{"compound": "amorphous multicomponent oxide with In, Ga and Zn cations in a mole ratio of 1:2:1", "system": "O atom (bonded to 1 In and 2 Ga; 3.82 Å from the defect) at an O vacancy holding one H (charge -1; as H on metal; the missing O was bonded to 1 In, 1 Ga and 1 Zn; nearest metals Zn at 1.7 Å, Ga at 1.9 Å, In at 2.6 Å, Ga at 3.0 Å and Ga at 3.4 Å)", "method": "r²SCAN", "remark": "not checked against measurements; a learned potential made the glass; it may ionize in a larger cell; metals trap two of the electrons, and in HSE06 such forms are almost never as stable as charge +1; without the cell's charged background, about 0.2 eV higher per unit of positive charge; with the core hole its sign may differ", "initial-state ΔBE(O 1s) vs. the O mean in the defect-free film [eV]": 0.12, "initial-state oxygen 1s core-electron binding energy minus that of the same atom without the defect [eV]": 0.24}
{"compound": "amorphous multicomponent oxide with In, Ga and Zn cations in a mole ratio of 2:1:2", "system": "O atom (bonded to 2 In and 1 Ga; 3.81 Å from the defect) at interstitial H (charge -1; as a hydroxyl; nearest metals Zn at 2.6 Å, Zn at 2.7 Å, In at 2.7 Å, Ga at 3.0 Å and Zn at 3.2 Å)", "method": "r²SCAN", "remark": "not checked against measurements; a learned potential made the glass; it may ionize in a larger cell; metals trap two of the electrons, and in HSE06 such forms are almost never as stable as charge +1; includes a lasting rearrangement of the glass; without the cell's charged background, about 0.2 eV higher per unit of positive charge; with the core hole its sign may differ", "initial-state ΔBE(O 1s) vs. the O mean in the defect-free film [eV]": 0.06, "initial-state oxygen 1s core-electron binding energy minus that of the same atom without the defect [eV]": 0.04}
{"compound": "amorphous multicomponent oxide with In, Ga and Zn cations in a mole ratio of 5:1:3", "system": "O atom (bonded to 2 In and 2 Zn; 3.23 Å from the defect) at interstitial H (charge -1; as H on metal; nearest metals In at 1.8 Å, In at 1.9 Å, Zn at 2.7 Å, Zn at 3.4 Å and In at 3.4 Å)", "method": "r²SCAN", "remark": "not checked against measurements; a learned potential made the glass; usually not the lowest form at this charge; includes a lasting rearrangement of the glass; without the cell's charged background, about 0.2 eV higher per unit of positive charge; with the core hole its sign may differ", "initial-state ΔBE(O 1s) vs. the O mean in the defect-free film [eV]": -0.06, "initial-state oxygen 1s core-electron binding energy minus that of the same atom without the defect [eV]": 0.01}
{"compound": "amorphous oxide of In and Zn in the atomic ratio 5:1", "system": "O atom (bonded to 4 In; 3.44 Å from the defect) at interstitial H (charge -1; as a hydroxyl; nearest metals Zn at 2.6 Å, In at 2.6 Å, In at 2.7 Å, In at 2.8 Å and In at 2.8 Å)", "method": "r²SCAN", "remark": "not checked against measurements; a learned potential made the glass; it may ionize in a larger cell; metals trap two of the electrons, and in HSE06 such forms are almost never as stable as charge +1; includes a lasting rearrangement of the glass; without the cell's charged background, about 0.2 eV higher per unit of positive charge; with the core hole its sign may differ", "initial-state ΔBE(O 1s) vs. the O mean in the defect-free film [eV]": -0.19, "initial-state oxygen 1s core-electron binding energy minus that of the same atom without the defect [eV]": -0.73}
{"compound": "amorphous multicomponent oxide with In, Ga and Zn cations in a mole ratio of 1:3:2", "system": "O atom (bonded to 1 In and 2 Ga; 2.86 Å from the defect) at interstitial H (charge -1; as a hydroxyl; nearest metals Ga at 2.4 Å, Ga at 2.7 Å, Ga at 2.7 Å, Zn at 2.7 Å and Zn at 2.7 Å)", "method": "r²SCAN", "remark": "not checked against measurements; a learned potential made the glass; metals trap two of the electrons, and in HSE06 such forms are almost never as stable as charge +1; includes a lasting rearrangement of the glass; without the cell's charged background, about 0.2 eV higher per unit of positive charge; with the core hole its sign may differ", "initial-state ΔBE(O 1s) vs. the O mean in the defect-free film [eV]": 0.23, "initial-state oxygen 1s core-electron binding energy minus that of the same atom without the defect [eV]": 0.03}
{"compound": "amorphous multicomponent oxide with In, Ga and Zn cations in a mole ratio of 1:1:2", "system": "O atom (bonded to 2 In and 1 Ga; to 1 In, 1 Ga and 1 Zn without the defect; 3.98 Å from the defect) at an O vacancy (charge +2; the missing O was bonded to 2 In and 2 Zn; nearest metals Zn at 2.3 Å, In at 2.3 Å, In at 2.4 Å, Zn at 2.9 Å and Zn at 3.2 Å)", "method": "r²SCAN", "remark": "not checked against measurements; a learned potential made the glass; includes a lasting rearrangement of the glass; without the cell's charged background, about 0.2 eV higher per unit of positive charge; with the core hole its sign may differ", "initial-state ΔBE(O 1s) vs. the O mean in the defect-free film [eV]": -0.35, "initial-state oxygen 1s core-electron binding energy minus that of the same atom without the defect [eV]": -0.08}
{"compound": "amorphous oxide of Ga and Zn in the atomic ratio 1:1", "system": "O atom (bonded to 2 Ga and 1 Zn; 2.74 Å from the defect) at interstitial H (charge -1; as a hydroxyl; nearest metals Zn at 2.4 Å, Zn at 2.5 Å, Ga at 2.6 Å, Ga at 2.7 Å and Zn at 2.7 Å)", "method": "r²SCAN", "remark": "not checked against measurements; a learned potential made the glass; metals trap two of the electrons; includes a lasting rearrangement of the glass; without the cell's charged background, about 0.2 eV higher per unit of positive charge; with the core hole its sign may differ", "initial-state ΔBE(O 1s) vs. the O mean in the defect-free film [eV]": -0.12, "initial-state oxygen 1s core-electron binding energy minus that of the same atom without the defect [eV]": -0.02}
{"compound": "amorphous multicomponent oxide with In, Ga and Zn cations in a mole ratio of 2:1:3", "system": "O atom (bonded to 1 In, 1 Ga and 2 Zn; 2.80 Å from the defect) at an O vacancy (charge +2; the missing O was bonded to 2 Ga and 1 Zn; nearest metals Ga at 1.4 Å, Zn at 2.2 Å, Ga at 2.5 Å, Zn at 2.7 Å and Zn at 2.8 Å)", "method": "r²SCAN", "remark": "not checked against measurements; a learned potential made the glass; includes a lasting rearrangement of the glass; without the cell's charged background, about 0.2 eV higher per unit of positive charge; with the core hole its sign may differ", "initial-state ΔBE(O 1s) vs. the O mean in the defect-free film [eV]": 0.14, "initial-state oxygen 1s core-electron binding energy minus that of the same atom without the defect [eV]": 0.33}
{"compound": "amorphous Ga-Zn oxide (Ga:Zn = 5:1)", "system": "O atom (bonded to 2 Ga and 1 Zn; 2.53 Å from the defect) at an O vacancy holding two H (charge 0; as two H on metals; the missing O was bonded to 2 Ga and 1 Zn; nearest metals Ga at 1.7 Å, Ga at 1.9 Å, Zn at 2.0 Å, Ga at 3.0 Å and Ga at 3.2 Å)", "method": "r²SCAN", "remark": "not checked against measurements; a learned potential made the glass; with the core hole its sign may differ", "initial-state ΔBE(O 1s) vs. the O mean in the defect-free film [eV]": 0.16, "initial-state oxygen 1s core-electron binding energy minus that of the same atom without the defect [eV]": 0.16}
{"compound": "amorphous oxide of In and Zn in the atomic ratio 1:2", "system": "O atom (bonded to 4 Zn; 3.82 Å from the defect) at interstitial H (charge -1; as a hydroxyl; nearest metals Zn at 2.2 Å, Zn at 2.5 Å, Zn at 2.6 Å, In at 2.8 Å and In at 2.9 Å)", "method": "r²SCAN", "remark": "not checked against measurements; a learned potential made the glass; it may ionize in a larger cell; metals trap two of the electrons, and in HSE06 such forms are almost never as stable as charge +1; without the cell's charged background, about 0.2 eV higher per unit of positive charge; with the core hole its sign may differ", "initial-state ΔBE(O 1s) vs. the O mean in the defect-free film [eV]": 0.09, "initial-state oxygen 1s core-electron binding energy minus that of the same atom without the defect [eV]": 0.04}
{"compound": "a-InGaZnO4", "system": "O atom (bonded to 1 In, 1 Ga and 1 Zn; to 1 In, 1 Ga and 2 Zn without the defect; 3.83 Å from the defect) at interstitial H (charge +1; as a hydroxyl; nearest metals Ga at 2.5 Å, Ga at 2.5 Å, In at 2.8 Å, In at 2.8 Å and Ga at 3.2 Å)", "method": "r²SCAN", "remark": "not checked against measurements; a learned potential made the glass; includes a lasting rearrangement of the glass; without the cell's charged background, about 0.2 eV higher per unit of positive charge; with the core hole its sign may differ", "initial-state ΔBE(O 1s) vs. the O mean in the defect-free film [eV]": -0.36, "initial-state oxygen 1s core-electron binding energy minus that of the same atom without the defect [eV]": -0.18}
{"compound": "amorphous In-Ga-Zn oxide (In:Ga:Zn = 3:2:1)", "system": "O atom (bonded to 1 In and 2 Zn; 2.55 Å from the defect) at interstitial H (charge -1; as a hydroxyl; nearest metals Ga at 2.5 Å, In at 2.6 Å, Zn at 2.6 Å, Zn at 3.0 Å and In at 3.1 Å)", "method": "r²SCAN", "remark": "not checked against measurements; a learned potential made the glass; it may ionize in a larger cell; metals trap two of the electrons, and in HSE06 such forms are almost never as stable as charge +1; includes a lasting rearrangement of the glass; without the cell's charged background, about 0.2 eV higher per unit of positive charge; with the core hole its sign may differ", "initial-state ΔBE(O 1s) vs. the O mean in the defect-free film [eV]": -0.14, "initial-state oxygen 1s core-electron binding energy minus that of the same atom without the defect [eV]": 0.15}
{"compound": "amorphous Ga-Zn oxide (Ga:Zn = 2:1)", "system": "O atom (bonded to 2 Ga and 1 Zn; 3.15 Å from the defect) at interstitial H (charge -1; as H on metal; nearest metals Ga at 1.6 Å, Zn at 1.8 Å, Zn at 3.0 Å, Ga at 3.4 Å and Ga at 3.4 Å)", "method": "r²SCAN", "remark": "not checked against measurements; a learned potential made the glass; usually not the lowest form at this charge; without the cell's charged background, about 0.2 eV higher per unit of positive charge; with the core hole its sign may differ", "initial-state ΔBE(O 1s) vs. the O mean in the defect-free film [eV]": -0.08, "initial-state oxygen 1s core-electron binding energy minus that of the same atom without the defect [eV]": -0.03}
{"compound": "a-Ga2O3", "system": "O atom (bonded to 3 Ga; 3.34 Å from the defect) at interstitial H (charge -1; as a hydroxyl; nearest metals Ga at 2.3 Å, Ga at 2.3 Å, Ga at 2.4 Å, Ga at 2.5 Å and Ga at 2.9 Å)", "method": "r²SCAN", "remark": "not checked against measurements; a learned potential made the glass; metals trap two of the electrons; includes a lasting rearrangement of the glass; without the cell's charged background, about 0.2 eV higher per unit of positive charge; with the core hole its sign may differ", "initial-state ΔBE(O 1s) vs. the O mean in the defect-free film [eV]": 0.16, "initial-state oxygen 1s core-electron binding energy minus that of the same atom without the defect [eV]": -0.13}
{"compound": "amorphous multicomponent oxide with In, Ga and Zn cations in a mole ratio of 10:1:1", "system": "O atom (bonded to 4 In; 3.43 Å from the defect) at interstitial H (charge +1; as a hydroxyl; nearest metals Zn at 2.5 Å, In at 2.8 Å, In at 2.9 Å, In at 2.9 Å and In at 3.0 Å)", "method": "r²SCAN", "remark": "not checked against measurements; a learned potential made the glass; without the cell's charged background, about 0.2 eV higher per unit of positive charge; with the core hole its sign may differ", "initial-state ΔBE(O 1s) vs. the O mean in the defect-free film [eV]": -0.05, "initial-state oxygen 1s core-electron binding energy minus that of the same atom without the defect [eV]": 0.16}
{"compound": "amorphous In-Ga oxide (In:Ga = 1:5)", "system": "O atom (bonded to 3 In and 1 Ga; 3.71 Å from the defect) at an O vacancy with one H 2.8 Å away (charge -1; as H on metal; the missing O was bonded to 3 Ga; the metals nearest to the vacant site are Ga at 1.5 Å, Ga at 1.7 Å, Ga at 2.2 Å, Ga at 3.2 Å and Ga at 3.3 Å)", "method": "r²SCAN", "remark": "not checked against measurements; a learned potential made the glass; metals trap two of the electrons, and in HSE06 such forms are almost never as stable as charge +1; without the cell's charged background, about 0.2 eV higher per unit of positive charge; with the core hole its sign may differ", "initial-state ΔBE(O 1s) vs. the O mean in the defect-free film [eV]": 0.18, "initial-state oxygen 1s core-electron binding energy minus that of the same atom without the defect [eV]": -0.03}
{"compound": "amorphous oxide of In and Ga in the atomic ratio 2:1", "system": "O atom (bonded to 3 In and 1 Ga; 3.84 Å from the defect) at an O vacancy holding two H (charge 0; as two H on metals; the missing O was bonded to 2 In and 2 Ga; nearest metals In at 1.9 Å, Ga at 2.1 Å, In at 2.1 Å, Ga at 2.9 Å and Ga at 3.4 Å)", "method": "r²SCAN", "remark": "not checked against measurements; a learned potential made the glass; includes a lasting rearrangement of the glass; with the core hole its sign may differ", "initial-state ΔBE(O 1s) vs. the O mean in the defect-free film [eV]": -0.34, "initial-state oxygen 1s core-electron binding energy minus that of the same atom without the defect [eV]": -0.19}
{"compound": "amorphous oxide of In and Ga in the atomic ratio 1:1", "system": "O atom (bonded to 2 In and 1 Ga; 3.50 Å from the defect) at interstitial H (charge -1; as a hydroxyl; nearest metals Ga at 2.3 Å, In at 2.6 Å, In at 2.7 Å, Ga at 2.7 Å and Ga at 2.7 Å)", "method": "r²SCAN", "remark": "not checked against measurements; a learned potential made the glass; metals trap two of the electrons, and in HSE06 such forms are almost never as stable as charge +1; includes a lasting rearrangement of the glass; without the cell's charged background, about 0.2 eV higher per unit of positive charge; with the core hole its sign may differ", "initial-state ΔBE(O 1s) vs. the O mean in the defect-free film [eV]": -0.51, "initial-state oxygen 1s core-electron binding energy minus that of the same atom without the defect [eV]": -0.24}
{"compound": "amorphous oxide of In and Zn in the atomic ratio 1:3", "system": "O atom (bonded to 1 In and 3 Zn; 3.96 Å from the defect) at interstitial H (charge -1; as a hydroxyl; nearest metals Zn at 2.3 Å, Zn at 2.4 Å, Zn at 2.5 Å, Zn at 2.5 Å and Zn at 2.5 Å)", "method": "r²SCAN", "remark": "not checked against measurements; a learned potential made the glass; it may ionize in a larger cell; metals trap two of the electrons, and in HSE06 such forms are almost never as stable as charge +1; without the cell's charged background, about 0.2 eV higher per unit of positive charge; with the core hole its sign may differ", "initial-state ΔBE(O 1s) vs. the O mean in the defect-free film [eV]": 0.28, "initial-state oxygen 1s core-electron binding energy minus that of the same atom without the defect [eV]": 0.08}
{"compound": "amorphous In-Ga oxide (In:Ga = 1:2)", "system": "O atom (bonded to 1 In and 2 Ga; 2.95 Å from the defect) at an O vacancy holding one H (charge -1; as H on metal; the missing O was bonded to 3 Ga; nearest metals Ga at 2.0 Å, Ga at 2.0 Å, Ga at 2.6 Å, In at 3.2 Å and Ga at 3.3 Å)", "method": "r²SCAN", "remark": "not checked against measurements; a learned potential made the glass; metals trap two of the electrons, and in HSE06 such forms are almost never as stable as charge +1; without the cell's charged background, about 0.2 eV higher per unit of positive charge; with the core hole its sign may differ", "initial-state ΔBE(O 1s) vs. the O mean in the defect-free film [eV]": 0.04, "initial-state oxygen 1s core-electron binding energy minus that of the same atom without the defect [eV]": -0.20}
{"compound": "amorphous multicomponent oxide with In, Ga and Zn cations in a mole ratio of 1:4:1", "system": "O atom (bonded to 2 In and 1 Ga; 3.35 Å from the defect) at an O vacancy holding one H (charge -1; as H on metal; the missing O was bonded to 3 Ga; nearest metals Ga at 1.6 Å, Ga at 1.7 Å, Ga at 2.1 Å, Ga at 3.4 Å and Ga at 3.5 Å)", "method": "r²SCAN", "remark": "not checked against measurements; a learned potential made the glass; metals trap two of the electrons, and in HSE06 such forms are almost never as stable as charge +1; without the cell's charged background, about 0.2 eV higher per unit of positive charge; with the core hole its sign may differ", "initial-state ΔBE(O 1s) vs. the O mean in the defect-free film [eV]": -0.47, "initial-state oxygen 1s core-electron binding energy minus that of the same atom without the defect [eV]": -0.38}
{"compound": "amorphous oxide of In and Ga in the atomic ratio 3:1", "system": "O atom (neighbours Ga at 1.87 Å (which has 4 O), In at 2.19 Å (6 O), In at 2.33 Å (6 O), In at 2.46 Å (7 O)), defect-free, quenched sample 7", "method": "r²SCAN", "remark": "not checked against measurements; a learned potential made the glass", "initial-state ΔBE(O 1s) vs. the O mean in the defect-free film [eV]": 0.10}
{"compound": "amorphous oxide of In and Zn in the atomic ratio 2:1", "system": "O atom (bonded to 4 In; 3.13 Å from the defect) at an O vacancy (charge 0; the missing O was bonded to 3 In; nearest metals In at 1.3 Å, In at 1.7 Å, In at 3.4 Å, Zn at 3.5 Å and In at 3.5 Å)", "method": "r²SCAN", "remark": "not checked against measurements; a learned potential made the glass; the structure isn't a minimum in HSE06; it may ionize in a larger cell; includes a lasting rearrangement of the glass; with the core hole its sign may differ", "initial-state ΔBE(O 1s) vs. the O mean in the defect-free film [eV]": -0.04, "initial-state oxygen 1s core-electron binding energy minus that of the same atom without the defect [eV]": -0.23}
{"compound": "amorphous multicomponent oxide with In, Ga and Zn cations in a mole ratio of 1:3:6", "system": "O atom (of a hydroxyl; neighbours Ga at 1.86 Å (which has 4 O), Zn at 1.97 Å (4 O); H at 1.018 Å; 1.02 Å from the defect) at interstitial H (charge +1; as a hydroxyl; nearest metals Ga at 2.2 Å, Zn at 2.3 Å, Zn at 2.3 Å, Zn at 2.7 Å and Zn at 2.8 Å)", "method": "r²SCAN", "remark": "not checked against measurements; a learned potential made the glass; includes a lasting rearrangement of the glass; without the cell's charged background, about 0.2 eV higher per unit of positive charge; with the core hole its sign may differ", "initial-state ΔBE(O 1s) vs. the O mean in the defect-free film [eV]": 0.52, "initial-state oxygen 1s core-electron binding energy minus that of the same atom without the defect [eV]": 1.07}